Computed values

clean Cu2O(111) slab, surface Cu atom (bonded to 2 O, and to Cl of the adsorbate; 0.5 Å below the adsorbate-free surface's top heavy atom) beside reacted Si2Cl6 (split into Cl4Si2 (on Cu and O) and 2 × Cl (on Cu)), surface coverage 0.81 nm⁻² by r²SCAN on r²SCAN+rVV10 geometries (remark: another termination may be more stable; the surface is metastable, as it has a lower form; other products may be lower) -> Bader charge of Cu (ground state) 0.68 e
clean Cu(111), surface Cu atom (bonded to 9 Cu, and to B of the adsorbate; level with the adsorbate-free surface's top heavy atom; one of 2 alike) beside the adsorbed product of the step BH3 → BH2* + H*, surface coverage 1.14 nm⁻² by r²SCAN on r²SCAN+rVV10 geometries (remark: the product may have lower forms) -> Bader charge of Cu (ground state) -0.01 e, Bader charge of Cu (with the core hole, counting its charge) 0.47 e, range of the initial-state Cu 2p3/2 shifts over the like atoms (highest less lowest) 0.06 eV